Cu2Zn3Sb4O16 (P1)
functional: strained cells' stresses (r²SCAN+U)
longitudinal modulus, as AMSET was given it: 111 GPa

InSbS3 (Pnma)
functional: strained cells' stresses (r²SCAN+rVV10)
longitudinal modulus, as AMSET was given it: 61 GPa

rocksalt BaO, temperature: 300, carriers: holes, doping: 19
functional: DFT (r2SCAN)
longitudinal modulus, as AMSET was given it: 126 GPa

Cd3BeS4 (I-42m)
functional: strained cells' stresses (r²SCAN+rVV10)
longitudinal modulus, as AMSET was given it: 103 GPa

Sc2GeTe4 (R-3m), temperature: 600, bands: hse06, carriers: holes, doping: 19
functional: strained cells' stresses (r²SCAN+rVV10)
longitudinal modulus, as AMSET was given it: 62 GPa

WZ InP
functional: strained cells' stresses (r²SCAN+rVV10)
longitudinal modulus, as AMSET was given it: 115 GPa

MgAl2SiN4 (Pmn21), temperature: 900, bands: hse06, carriers: holes, doping: 19
functional: strained cells' stresses (r²SCAN+rVV10)
longitudinal modulus, as AMSET was given it: 364 GPa

Mg2HgCdSe4 (I-42m)
functional: strained cells' stresses (r²SCAN+rVV10)
longitudinal modulus, as AMSET was given it: 73 GPa